Calculated properties

1. amorphous Ga-Zn oxide (Ga:Zn = 2:1), H atom (neighbours Ga at 1.56 Å (which has 3 O), Ga at 2.04 Å (4 O); nearest O at 2.35 and 2.44 Å) at interstitial H (charge -1; as H on metal; nearest metals Ga at 1.6 Å, Ga at 2.0 Å, Ga at 2.5 Å, Ga at 3.1 Å and Zn at 3.4 Å): HSE06 on r2SCAN geometries (remark: such values missed their lab check, which had only other elements; a learned potential made the glass; usually not the lowest form at this charge) quadrupole coupling C_Q of ²H 0.089 MHz, field-gradient asymmetry η 0.09
2. a-InGaZnO (In:Ga:Zn = 1:2:1), H atom (neighbours Ga at 1.60 Å (which has 4 O), Ga at 2.05 Å (3 O); nearest O at 2.67 and 2.71 Å) at an O vacancy holding one H (charge -1; as H on metal; the missing O was bonded to 1 In and 2 Ga; nearest metals Ga at 1.7 Å, Ga at 2.1 Å, Ga at 2.5 Å, In at 3.2 Å and In at 3.4 Å): LAK on r2SCAN geometries (remark: such values missed their lab check, which had only other elements; a learned potential made the glass; metals trap two of the electrons, and in HSE06 such forms are almost never as stable as charge +1; includes a lasting rearrangement of the glass) quadrupole coupling C_Q of ²H 0.078 MHz, field-gradient asymmetry η 0.12
3. non-crystalline In-Ga oxide of metal composition In:Ga = 3:1, H atom (of a hydroxyl; nearest O at 0.973 and 2.40 Å; its O has In at 2.16 Å (which has 6 O), In at 2.24 Å (4 O)) at interstitial H (charge -1; as a hydroxyl; nearest metals In at 2.5 Å, Ga at 2.7 Å, In at 2.8 Å, In at 2.8 Å and In at 3.1 Å): r²SCAN (remark: such values missed their lab check, which had only other elements; a learned potential made the glass; metals trap two of the electrons, and in HSE06 such forms are almost never as stable as charge +1) quadrupole coupling C_Q of ²H 0.278 MHz, field-gradient asymmetry η 0.03
4. a-InGaZnO (In:Ga:Zn = 2:3:1), H atom (of a hydroxyl; nearest O at 0.980 and 2.02 Å; its O has Ga at 1.85 Å (which has 4 O), Zn at 2.11 Å (5 O)) at interstitial H (charge -1; as a hydroxyl; nearest metals Ga at 2.3 Å, Zn at 2.5 Å, Zn at 2.8 Å, Ga at 2.9 Å and In at 2.9 Å): HSE06 on r2SCAN geometries (remark: such values missed their lab check, which had only other elements; a learned potential made the glass; it may ionize in a larger cell; metals trap two of the electrons, and in HSE06 such forms are almost never as stable as charge +1) quadrupole coupling C_Q of ²H 0.254 MHz, field-gradient asymmetry η 0.05
5. non-crystalline In-Ga oxide of metal composition In:Ga = 1:5, H atom (neighbours Ga at 1.54 Å (which has 3 O), Ga at 1.93 Å (4 O); nearest O at 2.29 and 2.46 Å) at an O vacancy holding one H (charge -1; as H on metal; the missing O was bonded to 3 Ga; nearest metals Ga at 1.7 Å, Ga at 1.8 Å, Ga at 2.2 Å, In at 3.2 Å and Ga at 3.4 Å): LAK on r2SCAN geometries (remark: such values missed their lab check, which had only other elements; a learned potential made the glass; metals trap two of the electrons, and in HSE06 such forms are almost never as stable as charge +1) quadrupole coupling C_Q of ²H 0.105 MHz, field-gradient asymmetry η 0.16
6. a-InGaZnO (In:Ga:Zn = 3:2:1), H atom (neighbours In at 1.83 Å (which has 5 O), In at 1.90 Å (5 O); nearest O at 2.40 and 2.44 Å) at interstitial H (charge -1; as H on metal; nearest metals In at 1.8 Å, In at 1.9 Å, Zn at 3.0 Å, In at 3.2 Å and Ga at 3.2 Å): LAK on r2SCAN geometries (remark: such values missed their lab check, which had only other elements; a learned potential made the glass; usually not the lowest form at this charge; includes a lasting rearrangement of the glass) quadrupole coupling C_Q of ²H 0.085 MHz, field-gradient asymmetry η 0.02
7. amorphous In-Ga oxide (In:Ga = 1:1), H atom (neighbours Ga at 1.64 Å (which has 4 O), In at 2.09 Å (5 O); nearest O at 2.48 and 2.54 Å) at an O vacancy with one H 3.3 Å away (charge -1; as H on metal; the missing O was bonded to 1 In and 2 Ga; the metals nearest to the vacant site are In at 1.5 Å, Ga at 1.7 Å, Ga at 2.7 Å, Ga at 3.5 Å and In at 3.7 Å): LAK on r2SCAN geometries (remark: such values missed their lab check, which had only other elements; a learned potential made the glass; metals trap two of the electrons, and in HSE06 such forms are almost never as stable as charge +1) quadrupole coupling C_Q of ²H 0.071 MHz, field-gradient asymmetry η 0.17
8. amorphous In-Ga-Zn oxide (In:Ga:Zn = 1:3:2), H atom (neighbours Ga at 1.67 Å (which has 3 O), Ga at 1.85 Å (3 O); nearest O at 2.69 and 2.70 Å) at an O vacancy holding one H (charge +1; as H on metal; the missing O was bonded to 2 Ga and 1 Zn; nearest metals Ga at 1.8 Å, Ga at 1.9 Å, Zn at 2.2 Å, Ga at 2.9 Å and Zn at 3.4 Å): r²SCAN (remark: such values missed their lab check, which had only other elements; a learned potential made the glass) quadrupole coupling C_Q of ²H 0.074 MHz, field-gradient asymmetry η 0.15
9. a-InGaZnO (In:Ga:Zn = 2:1:3), H atom (of a hydroxyl; nearest O at 0.984 and 1.91 Å; its O has Zn at 2.10 Å (which has 4 O), In at 2.24 Å (6 O), In at 2.30 Å (6 O)) at interstitial H (charge +1; as a hydroxyl; nearest metals Zn at 2.4 Å, Zn at 2.4 Å, In at 2.5 Å, In at 2.6 Å and In at 2.7 Å): LAK on r2SCAN geometries (remark: such values missed their lab check, which had only other elements; a learned potential made the glass) quadrupole coupling C_Q of ²H 0.238 MHz, field-gradient asymmetry η 0.08
10. a-InGaZnO (In:Ga:Zn = 1:3:6), H atom (neighbours In at 1.82 Å (which has 5 O), Zn at 1.90 Å (4 O); nearest O at 2.47 and 2.59 Å) at interstitial H (charge -1; as H on metal; nearest metals In at 1.8 Å, Zn at 1.9 Å, Zn at 2.5 Å, Zn at 3.0 Å and Zn at 3.0 Å): HSE06 on r2SCAN geometries (remark: such values missed their lab check, which had only other elements; a learned potential made the glass; usually not the lowest form at this charge) quadrupole coupling C_Q of ²H 0.053 MHz, field-gradient asymmetry η 0.14
11. non-crystalline In-Zn oxide of metal composition In:Zn = 1:2, H atom (neighbours Zn at 1.62 Å (which has 3 O), In at 2.04 Å (4 O); nearest O at 2.53 and 2.62 Å) at an O vacancy holding two H (charge 0; as two H on metals; the missing O was bonded to 1 In and 3 Zn; nearest metals Zn at 1.8 Å, In at 1.8 Å, Zn at 2.2 Å, Zn at 2.7 Å and In at 3.2 Å): r²SCAN (remark: such values missed their lab check, which had only other elements; a learned potential made the glass) quadrupole coupling C_Q of ²H 0.048 MHz, field-gradient asymmetry η 0.64
12. amorphous In-Ga-Zn oxide (In:Ga:Zn = 3:1:2), H atom (of a hydroxyl; nearest O at 1.015 and 1.53 Å; its O has Ga at 1.86 Å (which has 5 O), In at 2.11 Å (6 O)) at interstitial H (charge +1; as a hydroxyl; nearest metals Ga at 2.3 Å, In at 2.7 Å, In at 2.7 Å, In at 2.9 Å and In at 2.9 Å): LAK on r2SCAN geometries (remark: such values missed their lab check, which had only other elements; a learned potential made the glass; includes a lasting rearrangement of the glass) quadrupole coupling C_Q of ²H 0.154 MHz, field-gradient asymmetry η 0.14
13. amorphous In-Ga-Zn oxide (In:Ga:Zn = 5:1:6), H atom (neighbours Zn at 1.66 Å (which has 3 O), Zn at 1.79 Å (4 O); nearest O at 2.59 and 2.77 Å) at interstitial H (charge -1; as H on metal; nearest metals Zn at 1.7 Å, Zn at 1.8 Å, Zn at 2.9 Å, Zn at 2.9 Å and In at 3.1 Å): r²SCAN (remark: such values missed their lab check, which had only other elements; a learned potential made the glass; usually not the lowest form at this charge) quadrupole coupling C_Q of ²H 0.059 MHz, field-gradient asymmetry η 0.30
14. non-crystalline In-Ga oxide of metal composition In:Ga = 2:1, H atom (of a hydroxyl; nearest O at 0.969 and 2.22 Å; its O has In at 2.15 Å (which has 6 O), In at 2.16 Å (6 O)) at interstitial H (charge +1; as a hydroxyl; nearest metals In at 2.5 Å, In at 2.6 Å, In at 2.8 Å, Ga at 2.9 Å and In at 3.0 Å): r²SCAN (remark: such values missed their lab check, which had only other elements; a learned potential made the glass; includes a lasting rearrangement of the glass) quadrupole coupling C_Q of ²H 0.290 MHz, field-gradient asymmetry η 0.04
15. amorphous Ga2O3 (a-Ga2O3), H atom (of a hydroxyl; nearest O at 0.976 and 1.94 Å; its O has Ga at 1.91 Å (which has 4 O), Ga at 2.05 Å (6 O), Ga at 2.30 Å (6 O)) at interstitial H (charge +1; as a hydroxyl; nearest metals Ga at 2.3 Å, Ga at 2.4 Å, Ga at 2.7 Å, Ga at 2.7 Å and Ga at 3.0 Å): r²SCAN (remark: such values missed their lab check, which had only other elements; a learned potential made the glass) quadrupole coupling C_Q of ²H 0.261 MHz, field-gradient asymmetry η 0.06
16. a-InGaZnO (In:Ga:Zn = 2:1:1), H atom (neighbours Zn at 1.85 Å (which has 4 O), In at 2.02 Å (5 O), Zn at 2.10 Å (4 O); nearest O at 2.47 and 2.49 Å) at an O vacancy with one H 2.6 Å away (charge -1; as H on metal; the missing O was bonded to 1 In, 1 Ga and 2 Zn; the metals nearest to the vacant site are Ga at 1.6 Å, In at 1.7 Å, Zn at 2.2 Å, Zn at 2.3 Å and Zn at 3.6 Å): HSE06 on r2SCAN geometries (remark: such values missed their lab check, which had only other elements; a learned potential made the glass; metals trap two of the electrons, and in HSE06 such forms are almost never as stable as charge +1) quadrupole coupling C_Q of ²H 0.031 MHz, field-gradient asymmetry η 0.33
17. amorphous In-Ga-Zn oxide (In:Ga:Zn = 1:1:4), H atom (neighbours Zn at 1.68 Å (which has 4 O), In at 1.89 Å (4 O); nearest O at 2.62 and 2.65 Å) at an O vacancy holding two H (charge 0; as two H on metals; the missing O was bonded to 2 In and 2 Zn; nearest metals In at 2.0 Å, Zn at 2.1 Å, Zn at 2.2 Å, In at 2.9 Å and Ga at 3.1 Å): LAK on r2SCAN geometries (remark: such values missed their lab check, which had only other elements; a learned potential made the glass) quadrupole coupling C_Q of ²H 0.063 MHz, field-gradient asymmetry η 0.40
18. a-InGaZnO (In:Ga:Zn = 1:4:1), H atom (of a hydroxyl; nearest O at 0.973 and 1.93 Å; its O has Ga at 1.92 Å (which has 5 O), Ga at 1.92 Å (5 O)) at an O vacancy holding two H (charge +2; as one H on metal and a hydroxyl; the missing O was bonded to 2 Ga and 1 Zn; nearest metals Ga at 1.8 Å, Ga at 1.9 Å, Zn at 2.6 Å, Ga at 2.9 Å and Ga at 3.7 Å): r²SCAN (remark: such values missed their lab check, which had only other elements; a learned potential made the glass) quadrupole coupling C_Q of ²H 0.261 MHz, field-gradient asymmetry η 0.08
19. non-crystalline In-Zn oxide of metal composition In:Zn = 1:3, H atom (of a hydroxyl; nearest O at 0.993 and 1.86 Å; its O has Zn at 1.99 Å (which has 4 O), Zn at 1.99 Å (3 O), Zn at 2.25 Å (4 O)) at an O vacancy holding two H (charge +2; as one H on metal and a hydroxyl; the missing O was bonded to 4 Zn; nearest metals Zn at 1.9 Å, Zn at 1.9 Å, Zn at 2.1 Å, Zn at 3.2 Å and Zn at 3.4 Å): LAK on r2SCAN geometries (remark: such values missed their lab check, which had only other elements; a learned potential made the glass) quadrupole coupling C_Q of ²H 0.214 MHz, field-gradient asymmetry η 0.04
20. non-crystalline Ga-Zn oxide of metal composition Ga:Zn = 1:2, H atom (of a hydroxyl; nearest O at 0.999 and 1.72 Å; its O has Ga at 1.89 Å (which has 4 O), Zn at 2.03 Å (4 O)) at interstitial H (charge +1; as a hydroxyl; nearest metals Ga at 2.4 Å, Zn at 2.4 Å, Zn at 2.5 Å, Zn at 2.9 Å and Zn at 3.0 Å): r²SCAN (remark: such values missed their lab check, which had only other elements; a learned potential made the glass; includes a lasting rearrangement of the glass) quadrupole coupling C_Q of ²H 0.197 MHz, field-gradient asymmetry η 0.12
21. a-InGaZnO (In:Ga:Zn = 3:1:1), H atom (neighbours Zn at 1.80 Å (which has 5 O), In at 1.93 Å (4 O); nearest O at 2.59 and 2.71 Å) at an O vacancy holding one H (charge -1; as H on metal; the missing O was bonded to 2 In, 1 Ga and 1 Zn; nearest metals Zn at 2.0 Å, Ga at 2.1 Å, In at 2.3 Å, In at 2.5 Å and In at 3.2 Å): r²SCAN (remark: such values missed their lab check, which had only other elements; a learned potential made the glass; it may ionize in a larger cell; metals trap two of the electrons, and in HSE06 such forms are almost never as stable as charge +1) quadrupole coupling C_Q of ²H 0.056 MHz, field-gradient asymmetry η 0.13
22. non-crystalline Ga-Zn oxide of metal composition Ga:Zn = 1:1, H atom (of a hydroxyl; nearest O at 0.984 and 1.69 Å; its O has Ga at 1.93 Å (which has 5 O), Zn at 2.04 Å (5 O)) at interstitial H (charge -1; as a hydroxyl; nearest metals Zn at 2.6 Å, Ga at 2.6 Å, Zn at 2.7 Å, Zn at 2.8 Å and Ga at 2.9 Å): LAK on r2SCAN geometries (remark: such values missed their lab check, which had only other elements; a learned potential made the glass; metals trap two of the electrons) quadrupole coupling C_Q of ²H 0.227 MHz, field-gradient asymmetry η 0.05
23. amorphous In-Ga-Zn oxide (In:Ga:Zn = 2:1:2), H atom (neighbours Zn at 1.62 Å (which has 3 O), In at 2.04 Å (5 O), In at 2.29 Å (3 O); nearest O at 2.62 and 2.84 Å) at an O vacancy holding one H (charge -1; as H on metal; the missing O was bonded to 3 In and 1 Zn; nearest metals In at 1.8 Å, In at 2.2 Å, Zn at 2.2 Å, In at 2.3 Å and Zn at 3.7 Å): HSE06 on r2SCAN geometries (remark: such values missed their lab check, which had only other elements; a learned potential made the glass; it may ionize in a larger cell; metals trap two of the electrons, and in HSE06 such forms are almost never as stable as charge +1) quadrupole coupling C_Q of ²H 0.049 MHz, field-gradient asymmetry η 0.74
24. a-InGaZnO (In:Ga:Zn = 1:1:2), H atom (neighbours Ga at 1.66 Å (which has 4 O), In at 2.15 Å (4 O); nearest O at 2.37 and 2.50 Å) at an O vacancy with one H 2.2 Å away (charge -1; as H on metal; the missing O was bonded to 2 Ga and 1 Zn; the metals nearest to the vacant site are Ga at 1.6 Å, Zn at 1.7 Å, Ga at 2.7 Å, Zn at 3.1 Å and Zn at 3.2 Å): LAK on r2SCAN geometries (remark: such values missed their lab check, which had only other elements; a learned potential made the glass; metals trap two of the electrons, and in HSE06 such forms are almost never as stable as charge +1; includes a lasting rearrangement of the glass) quadrupole coupling C_Q of ²H 0.050 MHz, field-gradient asymmetry η 0.47
25. non-crystalline Ga-Zn oxide of metal composition Ga:Zn = 1:5, H atom (of a hydroxyl; nearest O at 0.994 and 1.67 Å; its O has Zn at 1.94 Å (which has 4 O), Zn at 2.01 Å (4 O), Zn at 2.10 Å (4 O)) at interstitial H (charge +1; as a hydroxyl; nearest metals Zn at 2.5 Å, Ga at 2.5 Å, Zn at 2.5 Å, Zn at 2.6 Å and Zn at 2.7 Å): r²SCAN (remark: such values missed their lab check, which had only other elements; a learned potential made the glass) quadrupole coupling C_Q of ²H 0.206 MHz, field-gradient asymmetry η 0.07
26. non-crystalline Ga-Zn oxide of metal composition Ga:Zn = 5:1, H atom (neighbours Ga at 1.74 Å (which has 4 O), Ga at 1.74 Å (4 O); nearest O at 2.39 and 2.39 Å) at an O vacancy holding two H (charge 0; as two H on metals; the missing O was bonded to 3 Ga; nearest metals Ga at 1.7 Å, Ga at 1.9 Å, Ga at 2.1 Å, Zn at 2.9 Å and Ga at 3.0 Å): HSE06 on r2SCAN geometries (remark: such values missed their lab check, which had only other elements; a learned potential made the glass) quadrupole coupling C_Q of ²H 0.078 MHz, field-gradient asymmetry η 0.07
27. non-crystalline In-Zn oxide of metal composition In:Zn = 2:1, H atom (of a hydroxyl; nearest O at 0.982 and 1.99 Å; its O has Zn at 2.09 Å (which has 3 O), In at 2.33 Å (6 O), In at 2.35 Å (6 O)) at interstitial H (charge -1; as a hydroxyl; nearest metals Zn at 2.4 Å, Zn at 2.6 Å, In at 2.7 Å, In at 2.8 Å and In at 2.8 Å): LAK on r2SCAN geometries (remark: such values missed their lab check, which had only other elements; a learned potential made the glass; it may ionize in a larger cell; metals trap two of the electrons, and in HSE06 such forms are almost never as stable as charge +1) quadrupole coupling C_Q of ²H 0.243 MHz, field-gradient asymmetry η 0.03
28. non-crystalline In-Zn oxide of metal composition In:Zn = 1:1, H atom (neighbours In at 1.89 Å (which has 4 O), In at 2.07 Å (6 O); nearest O at 2.52 and 2.53 Å) at an O vacancy holding two H (charge 0; as two H on metals; the missing O was bonded to 2 In and 2 Zn; nearest metals Zn at 2.0 Å, In at 2.1 Å, Zn at 2.5 Å, In at 2.7 Å and In at 3.4 Å): LAK on r2SCAN geometries (remark: such values missed their lab check, which had only other elements; a learned potential made the glass; the structure isn't a minimum in HSE06) quadrupole coupling C_Q of ²H 0.038 MHz, field-gradient asymmetry η 0.88
29. amorphous In-Ga-Zn oxide (In:Ga:Zn = 5:1:3), H atom (neighbours Zn at 1.63 Å (which has 3 O), Zn at 1.73 Å (3 O); nearest O at 2.48 and 2.64 Å) at an O vacancy holding one H (charge +1; as H on metal; the missing O was bonded to 2 In and 2 Zn; nearest metals Zn at 1.9 Å, Zn at 2.0 Å, In at 2.2 Å, In at 2.4 Å and Ga at 3.3 Å): LAK on r2SCAN geometries (remark: such values missed their lab check, which had only other elements; a learned potential made the glass) quadrupole coupling C_Q of ²H 0.063 MHz, field-gradient asymmetry η 0.39
30. amorphous In-Ga-Zn oxide (In:Ga:Zn = 4:1:1), H atom (neighbours In at 1.78 Å (which has 5 O), In at 2.10 Å (4 O); nearest O at 2.66 and 2.69 Å; H at 2.16 Å) at an O vacancy holding two H (charge 0; as two H on metals; the missing O was bonded to 3 In; nearest metals In at 2.1 Å, In at 2.2 Å, In at 2.2 Å, In at 3.0 Å and In at 3.4 Å): LAK on r2SCAN geometries (remark: such values missed their lab check, which had only other elements; a learned potential made the glass) quadrupole coupling C_Q of ²H 0.075 MHz, field-gradient asymmetry η 0.08
31. reduced-density amorphous InGaZnO4 (ρ = 5.53 g cm⁻³), H atom (of a hydroxyl; nearest O at 0.973 and 2.20 Å; its O has Zn at 1.96 Å (which has 5 O), Ga at 2.10 Å (5 O), Zn at 2.40 Å (5 O)) at interstitial H (charge +1; as a hydroxyl; nearest metals Zn at 2.4 Å, Ga at 2.7 Å, Zn at 2.8 Å, Ga at 2.8 Å and Zn at 2.9 Å): r²SCAN (remark: such values missed their lab check, which had only other elements; a learned potential made the glass) quadrupole coupling C_Q of ²H 0.275 MHz, field-gradient asymmetry η 0.06
32. amorphous In-Ga-Zn oxide (In:Ga:Zn = 10:1:1), H atom (neighbours In at 1.92 Å (which has 4 O), In at 1.97 Å (5 O); nearest O at 2.47 and 2.53 Å) at interstitial H (charge -1; as H on metal; nearest metals In at 1.9 Å, In at 2.0 Å, Zn at 2.5 Å, In at 3.0 Å and In at 3.6 Å): HSE06 on r2SCAN geometries (remark: such values missed their lab check, which had only other elements; a learned potential made the glass; usually not the lowest form at this charge) quadrupole coupling C_Q of ²H 0.035 MHz, field-gradient asymmetry η 0.67